Calculated properties

cadmium monosulfide in F-43m, No. 216, intrinsic stacking fault on (111); r2SCAN meta-GGA; planar fault energy: -11.5 mJ/m²; unrelaxed fault energy: -11.4 mJ/m²
aluminium arsenide in F-43m, No. 216, antiphase boundary on (110), laterally shifted from the ideal geometry, n = 10×10²⁰ cm⁻³; LDA on r2SCAN geometries (remark: not checked against measurements); planar fault energy: 865 mJ/m²
AlN in P63mc, I2 stacking fault on (0001), with 10×10²⁰ free holes per cm³; HSE06 on r2SCAN geometries (remark: not checked against measurements; the cell has little or no gap); planar fault energy: 233 mJ/m²
GaSb in F-43m, antiphase boundary on (110), with 10×10²⁰ free electrons per cm³; PBEsol on r2SCAN geometries (remark: not checked against measurements); planar fault energy: 160 mJ/m²